MgO, vacancy–Li defect pair (V(O)–Li(Mg)), charge state -1; r2SCAN (remark: leaves out electrons in basins with no nucleus); q_Bader(Mg) averaged over 4 atoms 2.3 Å from the defect center 1.62 e; q_Bader(O) averaged over 4 atoms 2.4 Å from the defect center -1.67 e; Bader charge of one Mg atom 3.1 Å from the defect center 1.67 e; Bader charge of one O atom 3.2 Å from the defect center -1.66 e; Bader charge of one Mg atom 3.2 Å from the defect center 1.62 e; q_Bader(Mg) averaged over 4 atoms 3.7 Å from the defect center 1.67 e
transition state for diffusion of H into the Si-terminated C49-TiSi2(021) surface, axes a < c < b, the most weakly bound atom of an adsorbed layer of 9.8 H atoms/nm² (8 per cell), with the others left on the surface, between its most stable site on the surface and that up to 2.37 Å deep; rev-vdW-DF2 (remark: the real surface would probably be partly covered by its own adatoms); H height above the topmost atoms of the clean surface -1.41 Å; nearest-neighbor H–Si distance 1.63 Å; nearest-neighbor H–Ti distance 1.83 Å; H-to-nearest-H distance 1.86 Å; distance from H to its nearest H neighbor in the adlayer 1.86 Å; H Bader charge -0.63 e
protolytic cleavage of a ligand from ZrF4 by (CH3)2NNH2 yielding Zr(CH3N(CH3)NH)F3 and HF in the gas phase; ωB97X-D3(BJ); reacting Zr-F bond length in reactant 1 1.90 Å; Mayer bond index for the Zr-F bond that reacts in the first reactant 0.92; Hirshfeld charge of Zr in the first reactant 1.06 e; length of the reacting H–N bond in the second reactant 1.01 Å; Mayer bond order (MBO) of the reactive H–N bond in the second reactant 0.99
cubic BAs [F-43m, no. 216], Sc replacing B (Sc(B)), lowest-energy configuration for each charge state; r2SCAN (remark: not checked against measurements); lowest principal value of the defect elastic dipole, q = +1, Fermi energy at the valence-band maximum (expansion positive) 7.1 eV; elastic dipole P_mid (intermediate eigenvalue, positive for outward expansion of the crystal), charge +1, E_F = VBM 23.3 eV; largest principal elastic dipole component, q = +1, Fermi level referenced to and set at the VBM (positive sign for lattice dilation) 23.3 eV
uncovered (111) face of iridium, band of the symmetric Ir-N stretch of N bonded to two C and two Ir (mixed with the skeletal bend at Si bonded to three C and Ir; one mode per cell) at the reacting site before the step SiMe3* → SiMe2* + Me* (earlier: SiMe3(NMe2) dissociates at its bond to NMe2), supercell cross-section 1.0 nm²; PBEsol (remark: such values missed their lab check in r2SCAN+rVV10); harmonic frequency ω 312 cm⁻¹
tetragonal ZrO2, Be replacing Zr (Be(Zr)), at the chemical-potential limit giving the lowest formation energy, Δμ(Be) = -4.85 eV, Δμ(Zr) = -8.96 eV (elemental references); r²SCAN with HSE06 band edges (remark: not checked against measurements); E_f(q = +2, E_F = E_VBM) 0.94 eV; E_f(q = 0, E_F = E_VBM) 4.28 eV
BAs (F-43m) with 6.25% of the As atoms replaced by Te (2.3×10²¹ cm⁻³), periodically repeated neutral dopants, lattice constants fixed at the undoped r2SCAN values, no SOC; r2SCAN (remark: the same calculation in HSE06 missed its lab check); calculated band gap change of the undoped host at the same electron concentration in a jellium background -0.019 eV; electron optical effective mass (undoped host, same electron concentration, jellium background) 0.404 m₀; bare free-carrier plasmon energy of the impurity-free host with the same number of added electrons in jellium 2.79 eV
vacuum-separated HfO2 (111) slab containing 6 cation layers and constructed from the monoclinic structure (space group P21/c), clean, 1 Al-for-Hf substitution and 1 H interstitial per surface cell of 49 Å², dopants in the second cation layer; PBEsol on r²SCAN+rVV10 geometries (remark: not checked against measurements); Al solution energy with α-Al2O3 and H2O as reactants and monoclinic HfO2 as product 0.841 eV per Al; doping-induced change in the vacuum level difference (dopant-side surface minus opposite surface) 0.00 eV
added oxygen atom in amorphous Ru80P20, one structural model, energetically preferred site, distances to Ru: 1.99, 2.02, 2.03, 2.08 Å; r2SCAN (remark: a learned potential made the glass); O vib. freq. (lowest of 3, fixed host) 425 cm⁻¹; frozen-host O vibrational frequency ν_2 (second of three in ascending order) 462 cm⁻¹; wavenumber of the highest of three localised oxygen modes in a rigid host 548 cm⁻¹
ZrO2 in the monoclinic P21/c phase with Al on 12.5% of the cation sites, charge-compensating O vacancies on 3.12% of the O sites and the dopants clustered together on neighbouring sites, Zr28Al4O62 supercell, cell shape and volume relaxed to zero stress; r²SCAN+rVV10; beta angle of the monoclinic unit cell 99.9 deg; average volume per cation 34.23 Å3
Ge(111) surface with each topmost Ge atom bonded to one H atom, etch step (*Ge)GeH3 + HF(g) → *GeH + GeH3F(g) (HF breaking the last Ge-Ge back bond), supercell cross-section 1.25 nm²; r²SCAN+rVV10; product Ge-H bond length (new bond) 1.54 Å
Ge(001) 2×1 surface without co-adsorbates, reaction I* + H* → HI(g) (recombinative desorption) at neighbouring atoms of two dimers in one row (Ge-I and Sn-H), periodic surface cell, 2.56 nm²; r²SCAN+rVV10 (remark: not checked against measurements); reaction energy with products at infinite separation 1.70 eV
Rh–ring bond cleavage in Rh(cyclo[CCHCHCHCH])(C2H4)2* on Rh(100) to give adsorbed Rh(C2H4)2 and adsorbed cyclo[CCHCHCHCH]; optB88-vdW//rev-vdW-DF2 (remark: the same calculation in rev-vdW-DF2 missed its lab check; an adsorbate's ring lies on the surface, and has nearly left its metal; the saddle has no imaginary mode on a rigid slab); E_a from the adsorbed reactant 0.53 eV
first intermediate in the aqueous oxidation of the Ge-Si bond of Ge(OH)2-Si on an edge of a ten-atom cage cut from silicon and capped with H, as on a (100) face, with Si elsewhere (a cluster model of SiGe) by H2O2, 3 further explicit waters, etchant at 1 mol/L, multistep oxidation; at this point: with the bond whole; ωB97M-V/SMD//B3LYP-D4; Wiberg bond index (WBI) for the Ge-Si bond to the departing group 0.47; intrinsic atomic orbital (IAO) charge on the Ge center 0.57 e; IAO partial charge of the leaving silicon atom 0.50 e
exchange reaction SiHCl3(g) + SiF4(g) → SiHCl2F(g) + SiClF3(g); transition-state theory with Eckart tunneling on ωB97M-V//ωB97X-D3(BJ) (remark: not checked against measurements); log10 of the per-collision reaction probability at 100 °C in the high-pressure limit -27.1; log10 of the per-collision reaction probability at 200 °C in the high-pressure limit -22.4; log10 of the per-collision reaction probability at 300 °C in the high-pressure limit -19.3; log10 of the per-collision reaction probability at 400 °C in the high-pressure limit -17.2
diamond cubic Si [Fd-3m], Al on Si's site next to a vacancy of Si, in its lowest form at each charge; HSE06; thermodynamic transition level (+1/0) relative to the valence band maximum, uniaxial stress along [110] giving +1% strain, energetically preferred orientation 0.168 eV
bare wurtzite ZnO(10-10), N atom (in C6H18N3Sn; bonded to 2 C and Sn, and to Zn of the surface; one of 2 alike) of the adsorbed product of the step Sn(NMe2)4 → Sn(NMe2)3* + NMe2*, coverage 0.75 per nm²; r²SCAN on r²SCAN+rVV10 geometries (remark: the product may have lower forms); Bader atomic charge q(N) in the electronic ground state -1.22 e; N Bader charge (core-hole state, incl. hole charge) -1.19 e; adsorbate Bader electron gain in the core-hole state (overstates charge transfer) 0.28; full span of initial-state N 1s XPS shifts within the set of like atoms (highest − lowest) 0.10 eV
Cl-terminated Ge(110), neutral Se atom on Ge's site, periodic surface cell, 1.36 nm²; r²SCAN+rVV10 (remark: this method missed its lab check; includes a rearrangement of the surface; includes the strain of a crowded layer); segregation energy from the 6th to the 3rd atomic layer, negative if favorable -0.29 eV
P on Si's site near the interface of SiO2 on Si(001), 2.7 Å into the Si from interface 1; HISS (remark: one site in one model; shallow levels aren't counted; includes a wider rearrangement of the stack); stable charge state at the Si VBM 1 e; most stable charge state for a Fermi level at the Si conduction-band edge 0.00 e
monoclinic HfO2, Si–F defect pair (Si(Hf)–F(O)), charge 0, spin 1/2, on the O site with 3 Hf at a mean 2.08 Å, about C1 symmetry, nucleus: F with 2 Hf at 2.07 to 2.19 Å, part of the defect, 2.54 Å from the atom with the most spin; HSE06; local spin population from Voronoi analysis 0.047 electrons; site-projected net spin of s character (PAW sphere) 0.003 electrons; site-projected net spin of p character (PAW sphere) 0.014 electrons
(001)-oriented monoclinic HfO2 between (001)-oriented TaN electrodes, Ta atom (bonded to 1 H at 1.91 Å, 5 N at 2.08 to 2.48 Å and 1 Ta at 2.84 Å; bonded to the added H; in the electrode's outer plane) at interstitial H (1.8 Å into the monoclinic HfO2(001) from the electrode's outer plane) in a stack; r2SCAN (remark: one small model of the interface; the stack has a lower, rebuilt form); net atomic charge of Ta from Bader analysis of the ground state 1.80 e
thermal ALD of CuAl on Al/Cu-terminated η2-CuAl(001) (axes b < c < a) from Cu(hfac)(vtms), then AlCl3, then H2, doses: 10 Pa for 2 s then 100 Pa for 10 s then 100 Pa for 10 s, with 5 s purges, hfac: hexafluoroacetylacetonate, vtms: vinyltrimethylsilane, SiC5H12; a mean-field microkinetic model on optB88-vdW//rev-vdW-DF2 (worse than guessing on published processes) (remark: this model missed its lab check; the precursor already loosens a ligand as it lands; the model has no sink for the precursor's carbon, so any that stays limits growth; saturation is unsure, as dense layers rebuild the surface; no growth of CuAl; that may be false, as this functional puts deposition too far uphill); net Al gain per ALD cycle at a substrate temperature of 400 °C 0.00 atoms/nm²; net Cu gain per ALD cycle at a substrate temperature of 400 °C 0.012 atoms/nm²
the reaction W(C6H6)* + O* → W* + cyclo[CH(O)CHCHCHCHCH]* on W(110); RPBE//rev-vdW-DF2 (remark: an adsorbate's ring lies on the surface, and has nearly left its metal; the barrier may be far too high, as the path may not begin at the reactant's lowest pose; only an estimate, as no saddle converged); E_a relative to separately adsorbed reactants 2.52 eV
2H-WSe2, vacancy–Cl defect pair (V(Se)–Cl(Se)), 2H, lattice at experimental values, defect charge 0, symmetry C1; HSE06; interatomic distance d_Cl–W from the defect Cl, averaged over 3 adjacent W atoms 2.413 Å